Calculated properties

crystal; space group; case; method; remark; result; lab value
TiNb2Ga3; P2/m; -; r2SCAN+SOC; -; computed band gap 0.0 eV; -
β′-MoO3; P2_1/c, monoclinic; -; WC; doubtful: it includes the strain energy of another functional's geometry; formation energy -2.0 eV/atom; MoO3 (Pnma): formation enthalpy = -180 kcal/mol
trigonal lithium barium calcium phosphide (Li2BaCaP2); P-3m1, trigonal; (11-20) surface, thickness t = 4.4 Å; PBEsol; -; ionization potential 3.0 eV; -
orthorhombic FeSi2; -; -; DD-RSH-CAM; -; "computed widest gap near the Fermi level 1.452 eV; computed gap between filled and empty levels 1.452 eV"; band gap = 0.88 eV (thermal gap extrapolated to 0 K, intrinsic range, resistivity vs temperature)
cubic intermetallic MnRuNiGa; F-43m, cubic; neutral nickel-on-gallium antisite defect, simulation box of 32 atoms; PBEsol; -; largest spin moment on one atom 3.050 μB; -
orthorhombic intermetallic CuSn2; Pnma, orthorhombic; (001) surface, thickness t = 5.9 Å; PBEsol; -; density of states within about 0.2 eV of the Fermi level 0.443 states/eV per atom; -
hexagonal intermetallic Ca5Pb3; P6_3/mcm, hexagonal; gallium substituting for lead, 1 out of 12; r2SCAN+SOC; doubtful: it includes the strain energy of another functional's geometry; substitution energy 0.9 eV; -
TaNbSi; -; (110) film, about 9 Å thick ({112} on the underlying tetragonal axes), with W for the outermost Ta; AM05; -; work function 3.8 eV; -
tetragonal hafnium copper arsenide (Hf2CuAs4); P-4m2, tetragonal; nickel substituting for copper, 1 out of 4; r2SCAN; -; substitution energy -0.4 eV; -
In2Po5; -; nanosheet; HISS; -; "computed widest gap near the Fermi level 1.575 eV; computed gap between filled and empty levels 1.575 eV"; -
tetragonal intermetallic Nb2Rh3Zn; P4/mmm, tetragonal; (110) surface, thickness t = 8.1 Å; r2SCAN; -; "mean distance to the nearest neighbour 2.632 Å; distance between the film's outermost nuclei 6.536 Å; shortest distance between two atoms 2.567 Å"; -
tetragonal Ba4SbTe2Br; I4/mmm, tetragonal; (100) surface, thickness t = 3.4 Å; LDA; -; ionization potential 3.4 eV; -
rhombohedral Ga5PAs3Sb; R3m, rhombohedral; (11-20) surface, thickness t = 4.0 Å; GAM; doubtful: it includes the strain energy of another functional's geometry; surface energy 0.3 J/m2; -
tetragonal intermetallic CoNi3Cu2; P4mm, tetragonal; (110) surface, thickness t = 7.0 Å; GAM; doubtful; spin polarisation near the Fermi level -74.64 %; -
T′-phase La2CuO4; -; lead substituting for copper, 1 out of 5; vdW-DF-C09; -; density of states within about 0.4 eV of the Fermi level 0.115 states/eV per atom; -
tetragonal intermetallic Ti3Ru2Pt; P4/mmm, tetragonal; -; r2SCAN; -; computed band gap 0.0 eV; -